Simulation summary

When Al substituting for Ru at the Σ5 (310)[001] symmetric tilt grain boundary in CsCl-type RuAl (substituting for Ru 3.2 Å from the boundary plane, one antisite atom per 0.84 nm²) is calculated with DFT (r2SCAN) (remark: not checked against measurements), the solute binding energy relative to a substitutional site in bulk RuAl, negative if bound is 0.37 eV.